AuNi4La2Sb3 (P-4m2)
functional: DFT (r2SCAN)
cell volume per atom: 20 Å^3/atom

RhKCs2F6 (Fm-3m), sodium at the potassium position (Na_K), substitution level 1/4
functional: DFT (r2SCAN)
energy of substitution: 0.3 eV

Al5Ag4 (P-1)
functional: HSEsol
computed bandgap energy: 0.0 eV

KGeF3(1 0 0) slab (P21/m), t_film = 13.5 Å
functional: hybrid DFT (HSE06)
computed bandgap energy: 4.8 eV

Pt5Al (P4/mmm), (101) surface, 10.8 Å film
functional: LDA+SOC
remark: doubtful: it includes the strain energy of another functional's geometry
E_surf: 2.1 J/m2

Sn2AgAu7Sb2 (C2/m), germanium at the tin position (Ge_Sn), substitution level 1/8
functional: DFT-PBEsol
average DOS within approximately ±0.4 eV of the Fermi level: 0.378 states/eV per atom

ZnGa3Al12 (P4/mmm), In substituting for Al (site 3 of 5), 1 in 24
functional: DFT (r2SCAN)
average DOS within approximately ±0.4 eV of the Fermi level: 0.343 states/eV per atom

YLaMg (I4mm), indium at the magnesium position (In_Mg), substitution level 1/9
functional: r2SCAN-L
average DOS within approximately ±0.4 eV of the Fermi level: 1.276 states/eV per atom

Ta4SrO11 (P6322)
functional: TPSS
computed widest DOS gap near the Fermi level EF: 3.713 eV
computed HOMO-LUMO energy gap ΔEHL: 3.713 eV

Sn3In(1 0 0) slab (I4/mmm), t_film = 7.0 Å
functional: hybrid DFT (HSE06)
work function: 4.0 eV

Mo3WC2 (P2), neutral molybdenum vacancy (V_Mo) (site 1 of 3), supercell of 24 atoms
functional: HSE12s
average DOS within approximately ±0.4 eV of the Fermi level: 0.417 states/eV per atom

4H-tin disulfide (P63mc), iodine at the sulfur position (I_S) (site 2 of 2), substitution level 1/16
functional: r2SCAN+D3(BJ)
unit-cell parameter a: 3.692 Å
c-axis length: 12.25 Å
average bond length at the dopant site (3 nearest neighbors): 3.007 Å
relative change in volume per atom: 4.648 %

In2NP (Cm), neutral indium vacancy (V_In) (site 1 of 6), 36-atom cell, μi = μi(pure element)
functional: DFT (r2SCAN)
energy of formation: 3.7 eV

Ga2SeS, neutral selenium-on-gallium antisite defect (Se_Ga) (next to 1 Ga, 1 S and 2 Se) in a sheet, supercell of 32 atoms
functional: HISS
remark: doubtful
computed widest DOS gap near the Fermi level EF: 1.411 eV

KNaPb2Br6 (R3), Al substituting for Pb (site 1 of 2), 1 in 6
functional: DFT (LDA)
remark: doubtful: the moment doesn't fit the electron count, so bands are partly filled on this k-mesh
computed widest DOS gap near the Fermi level EF: 1.808 eV
computed HOMO-LUMO energy gap ΔEHL: 0.000 eV

Hg4ZnS5 (I-4m2)
functional: DFT-PBEsol
cell volume per atom: 24 Å^3/atom

Mg2AuZn3 (R-3m)
functional: r2SCAN+SOC
average DOS within approximately ±0.4 eV of the Fermi level: 0.231 states/eV per atom

AuPtFe2, (110)-oriented film, ≈8 Å thick, Au → Ag substitution at the outermost Au sites
functional: DFT (r2SCAN)
work function: 4.7 eV

NbTa2Sb (P42/mmc)
functional: DFT (r2SCAN)
unit-cell parameter a: 5.283 Å
c-axis length: 5.253 Å

AlTa2TiC2 (P63/mmc), neutral tantalum vacancy (V_Ta), supercell of 48 atoms
functional: hybrid DFT (HSE06)
average DOS within approximately ±0.4 eV of the Fermi level: 0.236 states/eV per atom

MoTa7 (P2/m), neutral tantalum-on-molybdenum antisite defect (Ta_Mo), supercell of 32 atoms
functional: DFT-PBEsol
average DOS within approximately ±0.4 eV of the Fermi level: 1.228 states/eV per atom

Zn5MnHf6(0 0 1) slab (Immm), t_film = 20.5 Å
functional: r2SCAN+rVV10
E_surf: 2.1 J/m2

Cd3ZnSSe2Te (Amm2)
functional: DFT (r2SCAN)
Voigt–Reuss–Hill shear modulus: 17.26 GPa
Young's modulus E in the Hill approximation: 46.51 GPa
maximum zone-centre vibrational frequency of the computational cell: 244.7 cm^-1
excess enthalpy over a mechanical mixture of Amm2 Cd4SSe2Te and Amm2 Zn4SSe2Te: 45.60 meV per atom
Voigt-Reuss-Hill Poisson ratio ν_VRH: 0.347
longitudinal wave velocity of the polycrystalline aggregate: 3.698 km/s

BaSbAs(11-20) slab (P3m1), t_film = 14.4 Å
functional: MVS
average DOS within approximately ±0.2 eV of the Fermi level: 0.430 states/eV per atom